Formula & Case & Method & Remark & Result \\
\hline
a-SiO2 with 4.1 surface OH sites per nm² & band of the antisymmetric C-H stretch of CH3 bonded to C (6 modes per cell) at the reacting site after the step O-H* + Hf(NEtMe)4 → O-Hf(NEtMe)3* + HNEtMe, 1.5 nm² cell & r2SCAN+rVV10 & such values missed their lab check in r2SCAN+rVV10; one small patch, and a learned potential made the glass; the product may have lower forms & intensity-weighted mean harmonic frequency 3091 1/cm; ν_anh (Morse estimate) 2963 1/cm; harmonic band position after H → D exchange 2289 1/cm \\
(110)-oriented silicon with hydrogen surface termination outside the reaction site & band of the bend of SiH bonded to three Si (4 modes per cell) at the reacting site after the step Cl* + H* → HCl(g) (at two bonded surface atoms (Ge-Cl and Ge-H)), 1.3 nm² cell & r2SCAN+rVV10 & the product may have lower forms & intensity-weighted mean harmonic frequency 626 1/cm; harmonic band position after H → D exchange 468 1/cm \\